PBEsol predicts that hcp Mg has a density of states N(E) averaged over approximately E_F ± 0.2 eV of 0.428 states/eV per atom, a direction-averaged Drude plasma frequency of 7.774 eV, an in-plane Drude plasma frequency of 7.562 eV, a ħω_p,c of 8.182 eV, a ρ_0λ averaged over transport directions of 9.334 10⁻¹⁶ Ω m² and a (ρλ)_ab of 9.800 10⁻¹⁶ Ω m².